compound; case; method; remark; result
Si; hydrogen–carbon defect pair (Hᵢ–C_Si), charge -1, C3v symmetry, local vibrational mode: the highest of 4, mainly a stretch of C-H; r2SCAN; rough, as the stretch pulls hard on its neighbours; "harmonic wavenumber 2243 cm-1; harmonic wavenumber (64-site cell, one k-point) 2256 cm-1; harmonic wavenumber (D in place of the defect's H) 1647 cm-1; harmonic wavenumber (¹³C in place of ¹²C at the defect's C) 2236 cm-1"
clean (0001) surface of ruthenium; "tris(dimethylamino)silane adsorbed on a full inhibitor layer of (dimethylamino)trimethylsilane (bound by SiMe3(NMe2) → SiC5H14N* + ½ H2; 1.9 per nm²), supercell area 1.57 nm², p_gas = 10 Pa"; transition-state theory on optB88-vdW//r2SCAN+rVV10; "not checked against measurements; with estimated vibrations"; log10 of the equilibrium fractional coverage by the intact molecule, ignoring reactions (250 °C) -8.3